DFT results

Mg4GeSiO8 (P3m1, #156), +0.8% uniaxial strain along [0001] by WC => hole effective mass (harmonic mean over directions) 3.839 m0
CaMg2PBi (P3m1, #156), +2.4% biaxial strain in the (11-20) plane by PBEsol => V/N 25.9 Å³/atom